We ran SevenNet-l3i5 (machine-learned potential) on CaFeH3 (Pm-3m) and found that its average volume per atom is 8.7 A^3/atom.
We ran optB86b-vdW on LiZnAuSn (F-43m) (P = 3 GPa) and found that its average volume per atom is 17.1 A^3/atom.